First-principles data

CsLi2CeCl6 in R-3
functional: MACE-MPA-0 (machine-learned potential)
average volume per atom: 34 Å3/atom

ZnZr in P4/mmm
functional: DFT (PBEsol)
remark: doubtful
ρ(300 K): 30 μΩ cm

Al$_2$InAs$_3$ in Imm2, -2.4% equibiaxial strain in (001)
functional: mBJ
calculated lowest direct bandgap: 1.968 eV

Zr2CTe in P63/mmc
functional: HSE06 hybrid DFT
softest optical mode frequency at q = 0 (negative if unstable): 93.56 cm-1

NbAl$_2$KO$_6$ in R3
functional: MACE-MPA-0 (machine-learned potential)
remark: without LO-TO splitting
ω$_{max}$(Γ): 747 cm-1

8H-silicon carbide, +1.5% axial strain in the [0001] direction
functional: DFT (PBEsol)
softest optical mode frequency at q = 0 (negative if unstable): 108.8 cm-1
isotropic average of the lattice thermal conductivity tensor at 300 K: 320.0 W/(m·K)
phonon thermal conductivity κ$_{ph}$ in the plane normal to c at 300 K: 357.3 W/(m·K)
κ$_{ph}$ ∥ c at 300 K: 245.4 W/(m·K)
orientation-averaged phonon thermal conductivity at 300 K for isotopically pure material: 360.0 W/(m·K)
lab value: SiC (4H, P63mc): thermal conductivity = 4.9 W/(cm K) (very high purity, lightly n-type); SiC (6H, P63mc): thermal conductivity = 4.9 W/(cm K), or 490 W/(m K) (single crystal, in the basal plane, 300 K, n-type, N impurity 1e17 per cm3, longitudinal heat flow); unstrained SiC (4H, P63mc): thermal conductivity = 345 W/(m K) (single crystal, along c, 300 K, semi-insulating)

Rh$_2$Ta in Cmmm, +1.6% equibiaxial strain in (001)
functional: HSE06 hybrid DFT
DOS within ~0.2 eV of E$_F$: 0.309 states/eV per atom
E$_{strained}$ − E$_{unstrained}$: 9.770 meV atom⁻¹
average in-plane stress (tensile positive): 6.402 GPa

AlPdTiLi in F-43m
functional: MS2
remark: doubtful: the cell isn't fully relaxed
average volume per atom: 14 Å3/atom

NbScSe$_4$ in C2/m
functional: r2SCAN meta-GGA
softest optical mode frequency at q = 0 (negative if unstable): -76.99 cm-1

Zr$_3$SeTe$_5$ in P3m1, +1.6% equibiaxial strain in (0001)
functional: r²SCAN+rVV10
DOS within ~0.2 eV of E$_F$: 0.177 states/eV per atom

Ti$_2$TaSiC$_4$ in P3m1
functional: r2SCAN meta-GGA
remark: without LO-TO splitting
ω$_{max}$(Γ): 770 cm-1

PdEuGe$_3$ in I4mm, fixed EuNiGe$_3$ cell
functional: r2SCAN meta-GGA
remark: without LO-TO splitting
ω$_{max}$(Γ): 269 cm-1